Simulation summary

| formula | system | functional | remark | result |
|---|---|---|---|---|
| CH3CH(CH3)OH* → CH3CH(CH3)O* + H* on Ru(0001) with 1.3 1,5-cyclooctadiene molecules per nm² preadsorbed | 1.59 nm² cell, cod: 1,5-cyclooctadiene | harmonic transition-state theory on rev-vdW-DF2 | this method missed its lab check on clean surfaces' barriers; any barrier to entering the layer is left out; may be too fast, as any rise to the separated fragments isn't counted | log10 of the reaction probability per collision from the gas (300 °C, if the layer doesn't block it) -0.4 |
| the reaction AlH(CH3)2* → AlH(CH3)* + CH3* on Al-terminated Al3Ti(110) precovered with 8.6 Br per nm² | 1.4 nm² cell | harmonic transition-state theory on optB88-vdW//rev-vdW-DF2 | the same calculation in rev-vdW-DF2 missed its lab check on clean surfaces' barriers; the layer has a lower arrangement that the search missed; the barrier may be far too high, as the path may not begin at the reactant's lowest pose; the surface itself rearranges; counts from the reactant's rearranged layer; may include a further rebuilding of the surface; only an estimate, as no saddle converged | log10 of the reaction probability per collision from the gas (300 °C, if the layer doesn't block it) -11.5 |
| reaction Si3H8* → SiH3SiH2* + SiH3* on Si-terminated NbSi2(10-12) precovered with 7.8 CH3O per nm² | surface cell area 1.53 nm² | harmonic transition-state theory on r2SCAN+rVV10//rev-vdW-DF2 | the same calculation in rev-vdW-DF2 missed its lab check on clean surfaces' barriers; the surface itself rearranges; only an estimate, as no saddle converged | log10 of the reaction probability per collision from the gas (300 °C, if the layer doesn't block it) -24.0 |
| reaction AlH3(N(CH3)3)* → AlH3* + N(CH3)3* on Al-terminated Al3Ta(110) precovered with 15.1 F per nm² | surface cell area 1.4 nm² | harmonic transition-state theory on RPBE//rev-vdW-DF2 | the layer has a lower arrangement that the search missed; the surface itself rearranges; counts from the reactant's rearranged layer; the top may be too high, as its layer is in a higher form than the reactant's; the search may have missed a lower arrangement of the layer; may include a further rebuilding of the surface; any barrier to entering the layer is left out; only an estimate, as no saddle converged; may be too fast, as any rise to the separated fragments isn't counted | log10 of the reaction probability per collision from the gas (300 °C, if the layer doesn't block it) -6.3 |
| HCOOH* → CHOH* + O* on Mo(110) precovered with 7.1 CO/nm² | surface cell area 1.12 nm² | harmonic transition-state theory on optB88-vdW//rev-vdW-DF2 | the same calculation in rev-vdW-DF2 missed its lab check on clean surfaces' barriers; the barrier may be far too high, as the top wasn't joined to the reactant; any barrier to entering the layer is left out; no saddle, as the path falls straight to the products | log10 of the reaction probability per collision from the gas (300 °C, if the layer doesn't block it) 0.0 |
| dissociation of adsorbed SiH4 into adsorbed SiH3 and H on I-covered, Si-terminated tetragonal MoSi2(112) (6.5 I nm⁻²) | surface cell area 1.24 nm² | harmonic transition-state theory on optB88-vdW//rev-vdW-DF2 | the same calculation in rev-vdW-DF2 missed its lab check on clean surfaces' barriers; the layer has a lower arrangement that the search missed; the surface itself rearranges | log10 of the reaction probability per collision from the gas (300 °C, if the layer doesn't block it) -12.7 |
| elementary step WOCl4* → WCl4* + O* on tetragonal WSi2(112) (Si termination) with CH3 pre-adsorbed at 4.8 per nm² | surface cell area 1.24 nm² | harmonic transition-state theory on optB88-vdW//rev-vdW-DF2 | the same calculation in rev-vdW-DF2 missed its lab check on clean surfaces' barriers; may be too fast, as any rise to the separated fragments isn't counted | log10 of the reaction probability per collision from the gas (300 °C, if the layer doesn't block it) -8.3 |
| reaction Cu(P(CH3)3)(acac)* → Cu(acac)* + P(CH3)3* on Al-terminated θ-CuAl2(001) precovered with 2.7 CH3CH(CH2)CH3 per nm² | 1.83 nm² cell, acac: acetylacetonate | harmonic transition-state theory on RPBE//rev-vdW-DF2 | the saddle has no imaginary mode on a rigid slab; the surface itself rearranges; the search may have missed a lower arrangement of the layer; may be too fast, as any rise to the separated fragments isn't counted; further bonds break past the saddle | log10 of the reaction probability per collision from the gas (300 °C, if the layer doesn't block it) -18.1 |
| the reaction O2* → 2 O* on Rh(111) precovered with 9.9 CO per nm² | 1.01 nm² cell | harmonic transition-state theory on rev-vdW-DF2 | this method missed its lab check on clean surfaces' barriers; any barrier to entering the layer is left out | log10 of the reaction probability per collision from the gas (300 °C, if the layer doesn't block it) 0.0 |
| elementary step Ti(CH3)Cl3* → TiCl3* + CH3* on the Si-terminated C54-TiSi2(111) slab bearing 17.6 Ti per nm² | surface cell area 1.36 nm² | harmonic transition-state theory on RPBE//rev-vdW-DF2 | may be too fast, as any rise to the separated fragments isn't counted | log10 of the reaction probability per collision from the gas (300 °C) 0.0 |
| CH3CH2OH* decomposition to CH3CHOH* and H* on the (111) face of iridium carrying 3.1 acetylacetonate groups per square nanometer | 1.61 nm² cell, acac: acetylacetonate | harmonic transition-state theory on RPBE//rev-vdW-DF2 | the layer has a lower arrangement that the search missed; the search may have missed a lower arrangement of the layer | log10 of the reaction probability per collision from the gas (300 °C, if the layer doesn't block it) -23.3 |
| the reaction Ni(CH2CHCH2)(Cp)* → Ni(CH2CHCH2)* + (Cp)* on Al/Ni-terminated NiAl(110) precovered with 12.8 Al per nm² | 0.94 nm² cell | harmonic transition-state theory on RPBE//rev-vdW-DF2 | the barrier may be far too high, as the path may not begin at the reactant's lowest pose; the saddle has no imaginary mode on a rigid slab; DFT didn't follow the whole path | log10 of the reaction probability per collision from the gas (300 °C) -8.5 |
| MoOCl4(ads) → MoCl4(ads) + O(ads) on Mo3Si(110) (Si termination, Cl precoverage 7.4 nm⁻²) | surface cell area 1.35 nm² | harmonic transition-state theory on RPBE//rev-vdW-DF2 | the layer rearranges into a higher form than its reference, and a lower one may exist; any barrier to entering the layer is left out; may be too fast, as any rise to the separated fragments isn't counted | log10 of the reaction probability per collision from the gas (300 °C, if the layer doesn't block it) -35.2 |
| dissociation of adsorbed SiH2I2 into adsorbed SiH2I and I on PF3-precovered Ni/Si-terminated NiSi(111) (2.6 PF3/nm²) | surface cell area 1.16 nm² | harmonic transition-state theory on rev-vdW-DF2 | this method missed its lab check on clean surfaces' barriers; the layer rearranges into a higher form than its reference, and a lower one may exist; any barrier to entering the layer is left out | log10 of the reaction probability per collision from the gas (300 °C, if the layer doesn't block it) -4.7 |
| fragmentation of surface-bound Ni(CO)4 into Ni(CO)3 and CO adsorbates on Si-terminated NiSi2(111) after preadsorption of 5.2 × 10¹⁴ I atoms/cm² | surface cell area 1.15 nm² | harmonic transition-state theory on RPBE//rev-vdW-DF2 | only an estimate, as no saddle converged; may be too fast, as any rise to the separated fragments isn't counted | log10 of the reaction probability per collision from the gas (300 °C, if the layer doesn't block it) -29.0 |
| reaction NiCp(NO)* → Ni(Cp)* + NO* on Ni-terminated δ-Ni2Si(100) (axes b < a < c) precovered with 3.8 Cl per nm² | surface cell area 1.05 nm² | harmonic transition-state theory on r2SCAN+rVV10//rev-vdW-DF2 | the same calculation in rev-vdW-DF2 missed its lab check on clean surfaces' barriers; the layer rearranges into a higher form than its reference, and a lower one may exist; may be too fast, as any rise to the separated fragments isn't counted | log10 of the reaction probability per collision from the gas (300 °C, if the layer doesn't block it) 0.0 |